Calculated properties

At the HSE06 hybrid DFT level, rhombohedral ordered InP0.8As0.2 [R3m, rhombohedral] shows a computed energy gap of 1.05 eV.
At the DFT (PBEsol) level, tetragonal Li2Te (lithium telluride) [P4/nmm, tetragonal] shows a computed energy gap of 1.88 eV.
According to HSE12s+SOC, hexagonal V4C2AsSe [P-6m2, hexagonal] (constrained to the Ti4C2AsSe lattice) has a computed energy gap of 0.00 eV.
At the r2SCAN meta-GGA level, cubic SrCaAgP (strontium calcium silver phosphide) [F-43m, cubic] shows a computed energy gap of 0.20 eV.
At the r²SCAN+rVV10 level, hexagonal intermetallic Ag3Cu [P63/mmc, hexagonal] (constrained to the Pt3Cu lattice) shows a computed energy gap of 0.00 eV.
At the N12-SX level, hexagonal ZrC2 (zirconium carbide) [P6/mmm, hexagonal] (constrained to the ZrB2 lattice) shows a computed energy gap of 0.00 eV.
At the evGW0@r²SCAN level, rhombohedral CsYTlInI6 [R3, rhombohedral] shows a computed energy gap of 4.49 eV.
At the DFT (PBEsol) level, monoclinic Zr2WN3 (zirconium tungsten nitride) [C2/m, monoclinic] shows a computed energy gap of 0.00 eV.